First-principles data

With r2SCAN+rVV10, we obtain for Na2ZnGeO4 (space group Pc) a lowest optical vibration at Γ of 99 cm⁻¹ and a highest vibration at Γ, with the longitudinal shift of 800 cm⁻¹.